clean Cu(111), ordered monolayer of C6H6O (R-OH → RO* + ½ H2, R = phenyl), areal density 4.55 nm⁻², 2-molecule supercell
functional: optB88-vdW on rev-vdW-DF2 geometries
remark: this kind of calculation missed its lab check; such changes were mostly too negative; noisy by about 0.05 eV
ΔΦ: -0.82 eV

CH3* + O* → CH2* + OH* on Mo(111)
functional: RPBE//rev-vdW-DF2
remark: not checked against measurements
ΔrE for separately adsorbed species: 0.34 eV

HfO2 in the monoclinic P21/c phase with cation-site fractions of 3.12% Y and 3.12% Gd and a compensating O-site vacancy fraction of 1.56%, σ = 0, single SQS configuration, Hf30YGdO63
functional: r2SCAN+rVV10
remark: not checked against measurements
VRH bulk modulus: 185 GPa
G_VRH: 98 GPa

the reaction cymene* + O* → cyclo[C(C(CH3)2)CHCHC(CH3)CHCH]* + OH* on Ru(10-11), cymene: p-cymene
functional: RPBE//rev-vdW-DF2
remark: not checked against measurements
ΔrE for separately adsorbed species: 0.33 eV

slab model of the orthorhombic Pca21 HfO2 (001) surface (free-standing, 6 cation layers), polarization along c, 1 F⁻ adsorbed on the positive surface and 1 H⁺ on the negative surface per 26 Å² cell
functional: r2SCAN+rVV10
remark: not checked against measurements
interplanar spacing of cation planes 1 and 2, indexed from the surface the polarization points toward: 2.379 angstrom
interplanar spacing of cation planes 2 and 3, indexed from the surface the polarization points toward: 2.499 angstrom
interplanar spacing of cation planes 3 and 4, indexed from the surface the polarization points toward: 2.503 angstrom
interplanar spacing of cation planes 4 and 5, indexed from the surface the polarization points toward: 2.528 angstrom
interplanar spacing of cation planes 5 and 6, indexed from the surface the polarization points toward: 2.486 angstrom

Al3Sc growth by thermal ALD (ScI3 → Al(CH3CH(CH2)CH3)3) on Al3Sc(111) with Al/Sc termination, doses: 10 Pa for 2 s then 100 Pa for 10 s, with 5 s purges
functional: a mean-field microkinetic model on optB88-vdW//rev-vdW-DF2 (worse than guessing on published processes)
remark: this model missed its lab check; the cycles deposit an excess of the co-reactant's metal, with solid Al4C3 favoured; the co-reactant alone keeps depositing its own metal
net Al growth per cycle at 200 °C: 180 atoms/nm²
net Sc growth per cycle at 200 °C: 0.10 atoms/nm²

GaN (wurtzite), Sb content 16.7% of cation sites, σ = 0, single SQS configuration, Ga40Sb8N48
functional: r2SCAN+rVV10
remark: not checked against measurements; the gap is narrow, which makes responses unsure
ε⊥^S (static, E ⊥ c): 18.10
ε∥(0) for E ∥ c at fixed strain: 19.18

the reaction CH2CCH* → CH2C* + CH* on Co(0001)
functional: RPBE//rev-vdW-DF2
remark: not checked against measurements
ΔrE for separately adsorbed species: 0.36 eV

hydroxylated tetragonal SrTiO3(001), SrO-ended, with 3.3 OH that bridge two Sr and 3.3 lattice OH per nm², etch step *Sr + *OH + HF(g) → *Sr-F + H2O(g) (HF turning OH into H2O, with its F going to Sr), in-plane supercell area: 1.21 nm2
functional: RPBE//r2SCAN+rVV10
remark: not checked against measurements; the surface is metastable, as it has a lower form
net reaction energy including product desorption, relative to the separated reactants: -0.39 eV
energy of the separated products relative to the separated reactants, at the most favourable site found: -0.82 eV
reaction energy before product desorption, relative to the separated reactants: -1.08 eV

gas-phase DEA channel TaCl(NH2) + e⁻ → TaCl + NH2⁻
functional: B2GP-PLYP-D3(BJ)//ωB97X-D3(BJ)
remark: not checked against measurements; a ground state's spin is unsure; spin-contaminated
thermodynamic energy threshold E_thr at 0 K: 4.03 eV

two-atom system of uncharged H and Cs in free space, lowest state found, V(r)/(Z_1Z_2e²/4πε_0r)
functional: scalar-relativistic r2SCAN
remark: not checked against measurements
screening function of the repulsive pair potential at 2 Å: -0.00340

α-AlF3(01-12) at its sixfold site, ligand transfer F* + SiCl3(CH3) → Cl* + SiFCl2(CH3), which hands Cl to a top Al atom (originally bonded to 6 F), 1.92 nm² cell
functional: HSE06-D3(BJ)//r2SCAN+rVV10
remark: not checked against measurements
adsorption energy E_ads prior to reaction, with negative values for exothermic adsorption: -0.80 eV
net reaction energy including product desorption, relative to the separated reactants: -0.17 eV
reaction energy before product desorption, relative to the separated reactants: -1.37 eV
desorption energy of the product molecule: 1.21 eV